Computed values

At the PBEsol level, a K_Ba center in orthorhombic barium carbonate (space group Ama2) (25% K doping) shows a lattice constant b of 7.457 Å, a lattice constant c of 4.712 Å, a mean distance from the doped site to its 6 nearest neighbours of 2.902 Å and a change in volume per atom of 1.372 %.